Calculated properties

Crystal; Space group; Case; Method; Result; observed
TiRuIrAl; P4mm, #99; +1.5% [001] uniaxial strain; PET-MAD-S 1.6 (machine-learned potential); wavenumber of the lowest-lying optical phonon at the Brillouin zone centre (negative if imaginary) 125.9 1/cm; -
CdI2-type hafnium diselenide; -; -; PBE+D3(BJ); "wavenumber of the lowest-lying optical phonon at the Brillouin zone centre (negative if imaginary) 97.28 1/cm; direction-averaged optical dielectric constant 12.67"; electronic permittivity = 8.05 (CdI2 type, in the basal plane, 298 K, infrared reflectance)
InBNP; P-6m2, #187; -; DFT-LDA; wavenumber of the lowest-lying optical phonon at the Brillouin zone centre (negative if imaginary) -139.0 1/cm; -
RePdAgIn; F-43m, #216; pressure: 4 GPa; GGA-PBEsol; wavenumber of the lowest-lying optical phonon at the Brillouin zone centre (negative if imaginary) 112.3 1/cm; -